Simulation summary

Formula  Symmetry  Theory  Result
AgAu2  I41/amd  r²SCAN  Ag 4d partial density of states at the Fermi level per eV per Ag atom 0.050; Au 5d partial density of states at the Fermi level per eV per Au atom 0.080
Ca3 P2 Rh2  Pbcm, #57  r²SCAN  Ca 3d partial density of states at the Fermi level per eV per Ca atom 0.14; Rh 4d partial density of states at the Fermi level per eV per Rh atom 0.22; P 3p partial density of states at the Fermi level per eV per P atom 0.16
Ag1 Cu2 Pt1 Sc4  R-3m, #166  r²SCAN  Sc 3d partial density of states at the Fermi level per eV per Sc atom 0.74; Pt 5d partial density of states at the Fermi level per eV per Pt atom 0.13; Cu 3d partial density of states at the Fermi level per eV per Cu atom 0.12; Ag 4d partial density of states at the Fermi level per eV per Ag atom 0.071
Al1 Ga1 Pd4 Sc2  P4/mmm, #123  r²SCAN  Sc 3d partial density of states at the Fermi level per eV per Sc atom 0.60; Pd 4d partial density of states at the Fermi level per eV per Pd atom 0.24; Ga 4s partial density of states at the Fermi level per eV per Ga atom 0.056; Ga 4p partial density of states at the Fermi level per eV per Ga atom 0.53; Al 3p partial density of states at the Fermi level per eV per Al atom 0.53
Mn1 Ni12 Zn3  P4/mmm, #123  r²SCAN  Mn 3d partial density of states at the Fermi level per eV per Mn atom 0.42; Ni 3d partial density of states at the Fermi level per eV per Ni atom 0.68; Zn 3d partial density of states at the Fermi level per eV per Zn atom 0.026
TiTa2Ge2  P4/mbm  r²SCAN  Ti 3d partial density of states at the Fermi level per eV per Ti atom 0.56; Ta 5d partial density of states at the Fermi level per eV per Ta atom 0.30; Ge 4s partial density of states at the Fermi level per eV per Ge atom 0.004; Ge 4p partial density of states at the Fermi level per eV per Ge atom 0.042
Ba12 In1 Si5  Immm, #71  r²SCAN  Ba 5d partial density of states at the Fermi level per eV per Ba atom 0.15; In 5s partial density of states at the Fermi level per eV per In atom 0.003; In 5p partial density of states at the Fermi level per eV per In atom 1.23; Si 3p partial density of states at the Fermi level per eV per Si atom 0.15
C3 Nb1 Ta2  Immm, #71  r²SCAN  Ta 5d partial density of states at the Fermi level per eV per Ta atom 0.38; Nb 4d partial density of states at the Fermi level per eV per Nb atom 0.56; C 2p partial density of states at the Fermi level per eV per C atom 0.14
Hf6AlP2  P-62m  r²SCAN  Hf 5d partial density of states at the Fermi level per eV per Hf atom 0.31; Al 3p partial density of states at the Fermi level per eV per Al atom 0.048; P 3p partial density of states at the Fermi level per eV per P atom 0.032
Al3 Au1 Ni2 Zr3  P-62m, #189  r²SCAN  Zr 4d partial density of states at the Fermi level per eV per Zr atom 0.71; Ni 3d partial density of states at the Fermi level per eV per Ni atom 0.42; Au 5d partial density of states at the Fermi level per eV per Au atom 0.061; Al 3p partial density of states at the Fermi level per eV per Al atom 0.20
Cu3 In1 Pd6  P2_1/m, #11  r²SCAN  Pd 4d partial density of states at the Fermi level per eV per Pd atom 0.25; Cu 3d partial density of states at the Fermi level per eV per Cu atom 0.16; In 5s partial density of states at the Fermi level per eV per In atom 0.072; In 5p partial density of states at the Fermi level per eV per In atom 0.24
Al2 Au4 Ca3  C2/m, #12  r²SCAN  Ca 3d partial density of states at the Fermi level per eV per Ca atom 0.42; Au 5d partial density of states at the Fermi level per eV per Au atom 0.076; Al 3p partial density of states at the Fermi level per eV per Al atom 0.81